| Formula | Space group | Case | Method | Result |
|---|---|---|---|---|
| AgMg7Hg23BS32 | Cm | - | HSEsol | density 6.47 g/cc; formation energy with respect to competing phases 35 meV atom⁻¹ |
| Ca3Mg21Mn4O32 | Cmmm | (001) surface | r2SCAN+U | E_surf 0.91 J m-2 |
| orthorhombic LaYO3 | - | - | HSE06 | theoretical lowest direct bandgap 6.36 eV; density 6.04 g/cc; formation energy with respect to competing phases 31 meV atom⁻¹ |
| monoclinic Zr5Mo11TcSbO48 | No. 8 | - | HSE06 | theoretical band gap 2.38 eV |
| Lu8Si4O19(O2) | P1 | - | r2SCAN | V/N 12.6 Å^3/atom |
| monoclinic LaGaTe2 | No. 11 | - | r2SCANh | magnetization M 0.00 μ_B/atom |
| trigonal Sc3HfHgB7 | No. 147 | - | r2SCAN | magnetization M 0.00 μ_B/atom |
| Ca3GeSi2O9 | P-1 | - | HSE06 | theoretical lowest direct bandgap 6.41 eV |
| Heusler Co2TiSn | No. 225 | (110) surface | RPBE | non-dissociative NH3 adsorption energy with the RPBE functional -0.76 eV |
| rhombohedral BaTi6O12 | No. 148 | - | r2SCAN | maximum local magnetic moment 0.22 Bohr magnetons; magnetization 0.10 T |
| CaBi2O6 | P-31m | - | HSE06 | theoretical lowest direct bandgap 2.83 eV; bandgap calculated with spin–orbit coupling (SOC) 2.69 eV |
| inverse perovskite Sc3InN | - | (110) surface | r2SCAN | vacuum work function 2.80 eV |
| trigonal Mg2SnI6 | No. 162 | - | r2SCAN+rVV10 | magnetization M 0.00 μ_B/atom |
| cubic LaAgAlTaO6 | No. 216 | - | r2SCAN | bulk modulus B 206 GPa |
| trigonal NaTh2Ga2Ge2N2 | No. 164 | - | r2SCAN+rVV10 | ΔHf -0.96 eV per atom |
| tetragonal Sr3Ca4O5(O2)2 | No. 139 | (001) surface | r2SCAN | E_surf 0.25 J m-2 |